crystal, symmetry, theory, result
orthorhombic Bi2Se3, -, r²SCAN+rVV10, 6s-projected electron count per Bi site in the occupied bands 1.9; Bi 6s-band center vs. VBM (occupied states) -10.18 eV; 6p-projected electron count per Bi site in the occupied bands 2.3; 4p-projected electron count per Se site in the occupied bands 4.5; Se 4p-band center vs. VBM (occupied states) -2.04 eV
BaVF4, "Cmcm, orthorhombic", r²SCAN+U, V NQCC (absolute value) 3.28 MHz; highest nuclear quadrupole resonance frequency of vanadium 0.702 MHz
FeCoPd4, "P4/mmm, tetragonal", r²SCAN, magnetic moment on the iron atom 3.33 μB; magnetic moment on the cobalt atom 2.26 μB
Ta3PtN, P21/m, r²SCAN, ρλ along the worst axis 28.8 ×10⁻¹⁶ Ω m²
Fe2PtAl, F-43m, r²SCAN, spontaneous magnetization 1.19 T; spin polarisation at the Fermi level -27 %
BaSnSi2O6, "Cmcm, orthorhombic", r²SCAN, density of states effective mass for electrons 1.4 m_0; effective density of states in the conduction band at 300 K 4e+19 cm^-3; spacing of the two lowest CBs 0.19 eV; effective mass of holes 6.2 m_0; mdh* 9.3 m_0; effective density of states in the valence band at 300 K 7.1e+20 cm^-3
Sc2MgCoC, P4/mmm, r²SCAN, density of states at the Fermi energy 0.41 per eV per atom
RaEuTa2O7, "Immm, orthorhombic", r²SCAN, theoretical SOC-corrected band gap 0.00 eV
La2Au3InGe4, "P-4m2, tetragonal", r²SCAN, CIELAB lightness L* 80; CIELAB red-green coordinate a* 0.00; CIE 1976 b* coordinate 0.00; C* (CIELAB color) 0.00
YMg8Ag4, I4/mmm, r²SCAN, ħω_p 4.49 eV; rms band velocity at the Fermi level 5.79 ×10⁵ m/s; product of electrical resistivity ρ and carrier mean free path λ 15.5 ×10⁻¹⁶ Ω m²; minimum plasma frequency 4.39 eV; Drude plasma energy (maximum over directions) 4.69 eV; electrical resistivity times electron mean free path (ρ·λ) for transport along the best axis 14.3 ×10⁻¹⁶ Ω m²
Sc2Mg3Cu4, "P-3m1, trigonal", r²SCAN, "ħω_p (intraband, unscreened) 4.74 eV; lowest-energy plasmon 12.81 eV; plasmonic quality factor −ε1/ε2 at 633 nm 0.76; solar absorptance of an opaque sample 35 %; light transmittance τv of a 10 nm layer 40 %; width of the photon-energy range with hyperbolic dispersion 0.00 eV"
PtTi2Se6, "C2/m, monoclinic", r²SCAN+rVV10, volume-normalised absorption cross-section of a small spherical particle in water over 400–700 nm 10 μm²/μm³; volume-normalised absorption cross-section of a small spherical particle in water over 700–1350 nm 4.2 μm²/μm³